According to AFQMC on cohesion (with the RPA's size correction), cubic Rb$_{2}$KGaF$_{6}$ has an atomisation energy per atom calculated with AFQMC of 4.116 eV per atom and a fraction of the cohesive energy due to electron correlation of 29 %.

According to AFQMC on cohesion (with the RPA's size correction), Rb$_{2}$AlH$_{4}$F in No. 123 has an atomisation energy per atom calculated with AFQMC of 2.85 eV per atom and a fraction of the cohesive energy due to electron correlation of 28 %.

At the AFQMC on cohesion (with the RPA's size correction) level, α-silver gallium oxide in No. 166 shows an atomisation energy per atom calculated with AFQMC of 4.25 eV per atom and a fraction of the cohesive energy due to electron correlation of 47 %.

At the AFQMC on cohesion (with the RPA's size correction) level, Li$_{2}$CdGeS$_{4}$ in No. 82 shows an atomisation energy per atom calculated with AFQMC of 3.583 eV per atom and a fraction of the cohesive energy due to electron correlation of 36 %.

According to AFQMC on cohesion (with the RPA's size correction), BaSn$_{3}$S$_{4}$ in No. 166 has an atomisation energy per atom calculated with AFQMC of 3.99 eV per atom and a fraction of the cohesive energy due to electron correlation of 51 %.

According to AFQMC on cohesion (with the RPA's size correction), chalcopyrite lithium gallium telluride in No. 122 has an atomisation energy per atom calculated with AFQMC of 3.07 eV per atom and a fraction of the cohesive energy due to electron correlation of 40.4 %.

According to AFQMC on cohesion (with the RPA's size correction), AlSiTe in R-3m has an atomisation energy per atom calculated with AFQMC of 3.91 eV per atom and a fraction of the cohesive energy due to electron correlation of 39 %.

At the AFQMC on cohesion (with the RPA's size correction) level, cadmium cyanamide (CdCN$_{2}$) in No. 166 shows an atomisation energy per atom calculated with AFQMC of 4.52 eV per atom and a fraction of the cohesive energy due to electron correlation of 43.8 %.

At the AFQMC on cohesion (with the RPA's size correction) level, antifluorite potassium oxide shows an atomisation energy per atom calculated with AFQMC of 2.66 eV per atom and a fraction of the cohesive energy due to electron correlation of 56.7 %. Measurements on K2O (Fm-3m) find a cohesive energy of 2.735 eV per atom (atomization energy per formula unit).

According to AFQMC on cohesion (with the RPA's size correction), Ca$_{4}$N$_{2}$BrF in No. 166 has an atomisation energy per atom calculated with AFQMC of 4.29 eV per atom and a fraction of the cohesive energy due to electron correlation of 39 %.